Calculated properties

| crystal | space group | case | method | lowest optical phonon at the zone centre (negative if imaginary) [cm⁻¹] |
|---|---|---|---|---|
| ordered Si0.5Ge0.25Sn0.25 | P3m1, No. 156 | ε_biax = +3% in the (0001) plane, all other strains zero | r²SCAN | 64.36 |